{"formula": "monoclinic ZrO2", "sg": "P21/c", "case": "Sc on Zr's site next to a vacancy of O, charge +2, spin 1/2, on the O site with 3 Zr at a mean 2.09 Å, about C1 symmetry, nucleus: Zr with 7 O at 2.04 to 2.28 Å, 4.66 Å from the atom with the most spin", "xc": "r2SCAN on HSE06 geometries", "remark": "the isotropic part lacks core polarization; in a test radical the isotropic part was over 25% off the all-electron value", "axial hyperfine parameter b of ⁹¹Zr (defined by A∥ = a + 2b) [MHz]": -1.40}
{"formula": "ordered Hf0.5Zr0.5O2", "sg": "Pc", "case": "La–vacancy defect pair (La(Hf)–V(O)), polar orthorhombic phase, Hf and Zr in alternate (001) planes, charge 0, spin 1/2, on the O site with 2 Hf and 1 Zr at a mean 2.11 Å, about C1 symmetry, nucleus: Zr with 7 O at 2.04 to 2.27 Å, 3.53 Å from the atom with the most spin", "xc": "DD-PBE0 on HSE06 geometries", "remark": "the isotropic part lacks core polarization", "axial hyperfine parameter b of ⁹¹Zr (defined by A∥ = a + 2b) [MHz]": -0.68}
{"formula": "o-HfO2", "sg": "Pca21", "case": "Ta–Zr defect pair (Ta(Hf)–Zr(Hf)), charge 0, spin 1/2, about C1 symmetry, nucleus: Zr with 7 O at 2.04 to 2.28 Å, part of the defect, 3.77 Å from the atom with the most spin", "xc": "DD-PBE0 on HSE06 geometries", "remark": "hardly checked against measurements for such a metal; the electron may be partly the host's own; the isotropic part lacks core polarization", "axial hyperfine parameter b of ⁹¹Zr (defined by A∥ = a + 2b) [MHz]": 0.63}